Computed values

GGA-PBEsol gives the band of the torsion of OH bonded to Hf (one mode per cell) at the reacting site after the step O-HfI3* + H2O → O-HfI2(OH)* + HI (earlier: HfI4 binds at O-H and loses I as HI) on α-cristobalite SiO$_{2}$(101) slab bearing 4.9 single silanols (≡Si-OH) per square nanometer of surface (1.6 nm² cell) (remark: such values missed their lab check in r2SCAN+rVV10; the product may have lower forms; less sure, as it couples to atoms that were held) a harmonic wavenumber of 348 cm-1.